First-principles data

Within HSE06, P on N's site in wurtzite GaN in P63mc (remark: this charge state isn't settled) is found to have a distance from the P atom to its nearest neighbour, Ga (charge +1) of 2.21 Å, a displacement of the P atom from the lattice site (charge +1) of 0.07 Å, a distance from the P atom to its nearest neighbour, Ga (charge 0) of 2.20 Å and a displacement of the P atom from the lattice site (charge 0) of 0.04 Å.